crystal & system & theory & remark & smallest bonded B–F distance [angstrom] & maximum bond distance r_max(B–F) [angstrom] & r(B_ads–O_surf) [angstrom] & vertical position with respect to the top non-H surface atom prior to adsorption [angstrom] \\
\hline
amorphous SiO2 with 4.1 OH groups/nm² & B atom (bonded to 3 F, and to O of the surface) of intact adsorbed BF3, coverage 0.69 per nm² & r²SCAN+rVV10 & one small patch, and a learned potential made the glass; the surface is metastable, as it has a lower form; at best metastable, as a reacted form is lower & 1.35 & 1.41 & 1.59 & 1.0 \\